DFT results

DFT-r2SCAN run on TaTiCo4Al10 [No. 12] (remark: doubtful: the cell and its end members may not have kept one structure) finished: energy relative to the composition-weighted average of TiCo2Al5 and TaCo2Al5 in their P2/m forms = -0.292 meV atom⁻¹